DFT results

formula & space group & system & theory & H–C bond length at the defect [Å] \\
\hline
diamond (C) & - & Mg(C)-H(i) complex, charge +1, Cs but nearly C3v symmetry & PBEsol at r2SCAN's lattice & 1.036 \\
bixbyite In2O3 & Ia-3 & C on O's site next to interstitial H, charge +1, C1 symmetry & RPBE at r2SCAN's lattice & 1.111 \\
4H-SiC & - & v(Si)-H(i) complex, 4H polytype, charge -2, C1 but nearly Cs symmetry & HSE06 at r2SCAN's lattice & 1.101 \\